Simulation summary

tetragonal perovskite SrHfO3, +1.5% [110] uniaxial strain, lateral dimensions fixed | DFT-LDA | strain energy per atom: 2.955 meV/atom | uniaxial tensile stress (negative in compression): 4.728 GPa
La4Pt2Pd2As3P in C2, (001) biaxial strain, ε_∥ = +2%, ε_⊥ = 0 | DFT (PBEsol) (remark: doubtful) | strain energy per atom: 15.60 meV/atom
Cd2Zn3Se5 in I-4m2, (001) biaxial strain, ε_∥ = +3.6%, ε_⊥ = 0 | SevenNet-0 (machine-learned potential) | strain energy per atom: 21.16 meV/atom | ⟨σ_∥⟩ (tension positive): 3.377 GPa
CdHg3Zn4Se8 in P3m1, +0.8% biaxial strain parallel to (10-10) | Hartree-Fock | strain energy per atom: 1.038 meV/atom | ⟨σ_∥⟩ (tension positive): 0.743 GPa
Ba2Lu2O5 in Ima2, +0.75% biaxial strain parallel to (100) | r2SCAN meta-GGA | strain energy per atom: 0.562 meV/atom | ⟨σ_∥⟩ (tension positive): 1.141 GPa
Pb7SSe4Te2 in R-3m, +1.6% [11-20] uniaxial strain, lateral dimensions fixed | PET-OMat-S (machine-learned potential) | strain energy per atom: 1.714 meV/atom | uniaxial tensile stress (negative in compression): 1.116 GPa
Rh3Ni3Ru2Al8 in P4/mmm, +1% biaxial strain in the (001) plane | SevenNet-0 (machine-learned potential) | strain energy per atom: 1.070 meV/atom | ⟨σ_∥⟩ (tension positive): 1.254 GPa
Zr2Mo3WO16 in P1, (001) biaxial strain, ε_∥ = +1%, ε_⊥ = 0 | r2SCAN meta-GGA | strain energy per atom: 1.712 meV/atom | ⟨σ_∥⟩ (tension positive): 2.498 GPa
Mn5Fe2Co3 in P4/mmm, (100) biaxial strain, ε_∥ = +2%, ε_⊥ = 0 | SevenNet-l3i5 (machine-learned potential) | strain energy per atom: 8.991 meV/atom | ⟨σ_∥⟩ (tension positive): 5.665 GPa
Hg3ZnSTe3 in R3m, [11-20]–[0001] shear strain: +5.4% | Stillinger-Weber (force field) | strain energy per atom: 3.916 meV/atom | shearing stress: 0.764 GPa
O3-NaCoO2, +1% [1-100] uniaxial strain, lateral dimensions fixed | WC | strain energy per atom: 0.910 meV/atom | uniaxial tensile stress (negative in compression): 3.083 GPa
cubic antiperovskite Ba3SnO, +3% [001] uniaxial strain, lateral dimensions fixed | DFT (PBEsol) | strain energy per atom: 5.881 meV/atom | uniaxial tensile stress (negative in compression): 2.067 GPa